Calculated properties

ZrGeTe [No. 129], substitutional hafnium on the zirconium site, 25% Hf by PBEsol → unit-cell parameter a 3.858 Å, lattice parameter c 8.445 Å, avg. dopant–NN distance (9 neighbors) 2.919 Å, relative change in volume per atom -0.557 %
NbWS<sub>4</sub> [No. 8] by r²SCAN+D3(BJ) → unit-cell parameter a 12.22 Å, lattice constant b 3.255 Å, lattice parameter c 5.650 Å, ρ<sub>calc</sub> 6.061 g cm⁻³, nearest-neighbor distance averaged over all atoms 2.416 Å, conventional unit cell angle β 98.97 degrees
SiO<sub>2</sub> [No. 182], substitutional germanium on the silicon site, 1 in 12 by PBE → unit-cell parameter a 5.112 Å, lattice parameter c 8.679 Å, avg. dopant–NN distance (4 neighbors) 1.742 Å, relative change in volume per atom 0.641 %
ordered Ge<sub>0.125</sub>Si<sub>0.875</sub> [No. 25], substitutional tin on the germanium site, 1 in 4 by PBEsol → unit-cell parameter a 3.880 Å, lattice constant b 7.758 Å, lattice parameter c 5.487 Å, avg. dopant–NN distance (4 neighbors) 2.538 Å, relative change in volume per atom 1.495 %
FeTe2, (010) film, about 9 Å thick by PBEsol → unit-cell parameter a 3.834 Å, lattice constant b 5.164 Å, nearest-neighbor distance averaged over all atoms 2.496 Å, distance between the outermost atomic planes 8.245 Å
rock-salt YbO by PBE (remark: doubtful) → unit-cell parameter a 4.817 Å, nearest-neighbor distance averaged over all atoms 2.408 Å, O–neighbour distance averaged over the 6 closest atoms 2.408 Å [measured: a = 4.877 Å (rock salt, phase prepared at high pressure)]
C15 ZrMo<sub>2</sub> [No. 227], substitutional manganese on the molybdenum site, 1 in 16 by PBEsol → unit-cell parameter a 7.493 Å, avg. dopant–NN distance (6 neighbors) 2.596 Å, relative change in volume per atom -1.263 %
TaWMo<sub>2</sub> [No. 225] by PBEsol → unit-cell parameter a 6.336 Å, ρ<sub>calc</sub> 14.54 g cm⁻³, nearest-neighbor distance averaged over all atoms 2.744 Å, smallest interatomic separation 2.744 Å
RhNi<sub>5</sub>Al<sub>6</sub> [No. 123] by PBEsol → unit-cell parameter a 2.885 Å, lattice parameter c 17.28 Å
NaCl-type CaSe by PBEsol → unit-cell parameter a 5.867 Å, ρ<sub>calc</sub> 3.915 g cm⁻³, nearest-neighbor distance averaged over all atoms 2.934 Å, smallest interatomic separation 2.934 Å [measured: a = 5.924 Å (rock salt), density 3.8 g/cm³]
Zr<sub>2</sub>Co<sub>6</sub>Cu<sub>6</sub>P<sub>7</sub> [No. 6], substitutional carbon on the phosphorus site (site 6 of 7), 14.3% C by PBE → unit-cell parameter a 8.974 Å, lattice constant b 3.615 Å, lattice parameter c 9.127 Å, avg. dopant–NN distance (7 neighbors) 2.291 Å, relative change in volume per atom -1.844 %
BaAu<sub>5</sub> [No. 191], substitutional calcium on the barium site, 1 in 6 by r²SCAN (remark: doubtful: the k-mesh, or the interpolation on it, may be too coarse) → unit-cell parameter a 5.814 Å, lattice parameter c 4.512 Å